Compound, Symmetry, Method, Remark, Lowest plasmon energy for the electric field along the most conductive direction or averaged over directions [eV]
Ba3Pd2Au3, "P-62m, #189", "r2SCAN, for the best-conducting or the mean polarisation", above a zero of ε1 at 0.63 eV that is too damped to count, 8.17
Sr3Ta2O7, I4/mmm, "r2SCAN, for the best-conducting or the mean polarisation", -, 2.25